1. PbSrAsSbO₆ (space group F4̄3m, No. 216): PBEsol lowest optical phonon at the zone centre (negative if imaginary) -149.9 cm⁻¹, mean electronic relative permittivity 9.035, long-wavelength refractive index (mean over directions) 3.006, birefringence (extraordinary less ordinary index) 0.000
2. LiCd2GaSe4 (space group I-4): PBEsol lowest optical phonon at the zone centre (negative if imaginary) 48.46 cm⁻¹
3. V₂GaSi (vanadium gallium silicide) (space group P6₃/mmc, No. 194): PBEsol lowest optical phonon at the zone centre (negative if imaginary) 110.8 cm⁻¹
4. Ag₂TiN₂ (silver titanium nitride) (space group P3̄m1, No. 164): PBEsol lowest optical phonon at the zone centre (negative if imaginary) -32.99 cm⁻¹